Simulation summary

## net reaction Mo(PF3)6(gas) + 18 HCHO(gas) → Mo(solid) + 18 CO(gas) + 6 PH3(gas) + 18 HF(gas)
ωB97M-V with measured sublimation enthalpies results
remark: this method missed its lab check
reaction enthalpy at 298 K: 11.72 eV

## SiO2(101) (α-cristobalite, 4.9 single silanols/nm²), band of the bend of OH bonded to Hf (mixed with the Hf-O stretch of OH bonded to Hf; bend of OH bonded to Hf and Si; one mode per cell) at the reacting site after the step Hf-O-H* + SiCl4 → Hf-O-SiCl3* + HCl (earlier: HfCl4 binds at O-H and loses Cl as HCl, then H2O replaces the grafted group's Cl with OH, releasing HCl (three times)), supercell cross-section 1.6 nm²
DFT (PBEsol) results
remark: such values missed their lab check in r2SCAN+rVV10; the product may have lower forms; less sure, as it couples to atoms that were held
harmonic wavenumber: 534 cm-1

## added Cu atom in a-AlN, net charge +1, mean of the cells
HSE06 on r2SCAN geometries results
remark: not checked against measurements; a learned potential made the glass; a lower path may be missing
barrier to migrate 10 Å from its lowest site: 2.50 eV

## bilayer of WSSe (S-W-Se from the bottom) on MoSSe (S-Mo-Se from the bottom) midway between AbA BcB and AbA CaC stacking, stacking notation starts at the bottom, capitals mark anions, common in-plane lattice imposed on the layers
rev-vdW-DF2 results
remark: not checked against measurements; sensitive to the choice of valence shells
energy relative to AbA BcB stacking: 19.29 meV per unit cell
interlayer spacing between the facing atomic planes: 3.224 Å

## gas-phase dissociation Rh(CNMe)⁺ → Rh + CNMe⁺, CNMe: methyl isocyanide
ωB97M-V//ωB97X-D3(BJ) results
remark: not checked against measurements; a ground state's spin is unsure; an atom's spin-orbit lowering may be too small
dissociation energy at 0 K: 7.13 eV

## HfO2 glass, reaction Hf-O + H2O → Hf-OH + H-O of one molecule with one Hf-O bond, single representative site, r(Hf–O) = 2.21 Å, 6 O on the attacked Hf, 4 Hf on the leaving O, angles to the bond 92°/97°/121°
rev-vdW-DF2 on r2SCAN+rVV10 geometries results
remark: the same calculation in r2SCAN+rVV10 missed its lab check on reaction energies; a learned potential made the glass; other bonds change too; the search is unsure in glasses with a metal
reaction energy (from the free gas and the empty glass, negative if favourable): 1.22 eV

## gaseous MoSF3⁺, singlet, cation of: trifluorosulfidomolybdenum
ωB97X-D3(BJ) results
Hirshfeld charge on the Mo atom: 1.14 e
Hirshfeld charge on the S atom: 0.19 e
Hirshfeld charge on each F atom: -0.11 e

## AlH(CH3)2Cl adsorbed on Al/Ir-terminated IrAl(110)
rev-vdW-DF2 results
remark: a bond is so stretched that an adsorbate may be little more than its pieces
Al-Cl bond length within the adsorbate: 2.28 Å

## β-Si3N4(0001) terminated with 6.0 NH2 and 6.0 NH groups per nm², reaction N-InMe2* + NH3 → N-InMe(NH2)* + CH4 (co-reactant's ligand exchange; following N-H* + InMe3 → N-InMe2* + CH4; the grafted In is bonded to one N and two NH2 of the surface), periodic surface cell, 1.50 nm²
r2SCAN+rVV10 results
H-C distance at the transition state (a bond that the reaction forms): 1.57 Å
In-N distance at the transition state (a bond that the reaction forms): 2.34 Å
N-H distance at the transition state (a bond that the reaction breaks): 1.18 Å
In-C distance at the transition state (a bond that the reaction breaks): 2.92 Å
lower bound on the transition state's imaginary frequency: 780 cm-1

## gas-phase dissociative ionization e⁻ + MoO2Cl2(py) → MoO2Cl(py)⁺ + Cl + 2 e⁻, py: pyridine
r2SCAN-D4//ωB97X-D3(BJ) results
remark: not checked against measurements
thermochemical threshold energy at 0 K: 10.23 eV

## H* + MoF5* → HF* + MoF4* on Si-terminated Mo3Si(110)
RPBE//rev-vdW-DF2 results
remark: this method puts whole depositions too far uphill; a bond is so stretched that an adsorbate may be little more than its pieces
reaction energy (each species adsorbed separately): -0.04 eV

## alpha-alumina (R-3c), C at an interstitial site, charge +3, spin 1/2, about C1 symmetry, nucleus: Al with 6 O at 1.83 to 2.05 Å, 2.36 Å from the atom with the most spin
r2SCAN on HSE06 geometries results
remark: a lower, rearranged state exists
quadrupole coupling eQVzz/h of ²⁷Al: 4.52 MHz
net spin on the atom (in its Voronoi cell): 0.003 electrons